Formula & Space group & Method & ΔH_f [eV atom⁻¹] \\
\hline
TiMoP4 & Cm & DFT (r2SCAN) & -0.68 \\